Within BEEF-vdW, Cu₂Na₄RbCsS₄ [#65] (remark: doubtful: the cell and its end members may not have kept one structure) is found to have an energy of mixing from CsNa2CuS2 and RbNa2CuS2 in the I4/mmm structure of 0.818 meV/atom.